DFT results

Within r²SCAN, Li_Ga–S_O in β-Ga2O3 is found to have a metastable transition level above valence band (+3/+2) of 0.76 eV, a metastable transition level above valence band (+2/+1) of 1.73 eV, a metastable transition level above valence band (+1/0) of 1.22 eV, a metastable transition level above valence band (0/-1) of 1.47 eV and a metastable transition level above valence band (-1/-2) of 1.79 eV.
Within r²SCAN, a (001)-oriented surface of orthorhombic PdEu2H4 in Pnma, No. 62 (top layer Eu, then 2 H, from the bulk band edges) is found to have an electron affinity of 1.37 eV.
A dilute Cr solute in 211 MAX phase AlTi2C was studied in r²SCAN (remark: it replaces Ti), where its heat of solution at saturation equals 0.94 eV, its change of volume equals -6.1 Å³ per solute atom and its solute moment equals 1.6 μB.
N_Se in tetragonal Ga2CuAsSe2 in I-4m2, No. 119 (at the allowed chemical potentials that minimize its formation energy) was studied in r2SCAN with HSE06 band edges, where its formation energy with Fermi level in mid gap equals 2.35 eV.